- ZnCdO4 [P21/c]: DFT-PBEsol Debye temperature from elastic constants 427.9 K
- CoMn [Pnma, orthorhombic]: DFT-r2SCAN Debye temperature from elastic constants 658.2 K
- Ag$_{2}$Al [Cmcm, orthorhombic]: DFT-HSE06 Debye temperature from elastic constants 200.3 K
- NbMo [Pm-3m, cubic]: PET-OMAD-S (machine-learned potential) Debye temperature from elastic constants 321.6 K; vs lab value: Nb0.5Mo0.5 (alloy, bcc, Im-3m): Debye temperature 380 K (calorimetric)